Calculated properties

We ran r2SCAN meta-GGA on Ba3Ag2N (C2/c) and found that its barium 5p occupation number per atom is 6.0, its occupied Ba 5p band center relative to the Fermi level is -13.84 eV, its silver 4d occupation number per atom is 9.9, its occupied Ag 4d band center relative to the Fermi level is -4.81 eV, its nitrogen 2p occupation number per atom is 4.7 and its occupied N 2p band center relative to the Fermi level is -1.68 eV.
When FeTaO$_4$ (C2/m) is calculated with r2SCAN+U, the m*$_{DOS}$ (electrons) is 6.4 m₀, the effective density of states in the conduction band at room temperature is 4.1e+20 cm⁻³, the energy offset of the next same-spin conduction band is 0.02 eV, the effective mass of holes is 4.8 m₀, the density of states effective mass of holes is 7.8 m₀ and the valence-band effective DOS at room temperature is 5.4e+20 cm⁻³.
We ran r2SCAN meta-GGA on Ti$_2$CrFeIr$_2$Al$_2$ (P$\bar{4}$m2) and found that its titanium 3d density of states at the Fermi energy per eV per titanium atom is 0.21, its chromium 3d density of states at the Fermi energy per eV per chromium atom is 0.24, its iron 3d density of states at the Fermi energy per eV per iron atom is 0.51, its iridium 5d density of states at the Fermi energy per eV per iridium atom is 0.12 and its aluminum 3p density of states at the Fermi energy per eV per aluminum atom is 0.082.
When Ca(SH)I (P63mc) is calculated with r2SCAN+rVV10, the mean Bader charge on calcium atoms is 1.55 e, the mean Bader charge on hydrogen atoms is 0.02 e, the mean Bader charge on sulfur atoms is -0.81 e and the mean Bader charge on iodine atoms is -0.76 e.
We ran r2SCAN+rVV10 on ordered Sr$_{0.5}$Ca$_{0.5}$Cu (R3m) and found that its atomic volume is 28 Å3/atom.
We ran r2SCAN+rVV10 on RbHg$_3$Br$_7$ (C2/m) and found that its bulk elastic modulus is 14 GPa.
When C$_7$H$_5$NO$_3$S (P2$_1$/c) is calculated with HSE06 hybrid DFT, the calculated smallest valence-to-conduction band separation at the same k-point is 4.67 eV and the calculated E$_g$^SOC is 4.61 eV.
When Pd$_{12}$Cu$_3$Au (P4/mmm) is calculated with r2SCAN meta-GGA, the imaginary part of the interband dielectric function at 0.5 eV is 66, the imaginary part of the interband dielectric function at 0.75 eV is 43, the imaginary part of the interband dielectric function at 1 eV is 34, the imaginary part of the interband dielectric function at 1.25 eV is 28, the imaginary part of the interband dielectric function at 1.5 eV is 25 and the imaginary part of the interband dielectric function at 2 eV is 18.
When CuPdO$_3$ (P$\bar{1}$) is calculated with r2SCAN+U, the magnetic moment per atom is 0.0 Bohr magnetons per atom.
We ran HSE06 hybrid DFT on Gd2V2O7 (Fd-3m) and found that its largest sphere-integrated Gd moment magnitude is 6.83 μ_B and its largest sphere-integrated V moment magnitude is 0.84 μ_B.
We ran r2SCAN meta-GGA on Ti8Cu3Ag (P4/mmm) and found that its atomic volume is 16 Å3/atom.
We ran r2SCAN meta-GGA on Li4US4 (C2/m) and found that its largest local spin moment inside an integration sphere is 1.89 μ_B.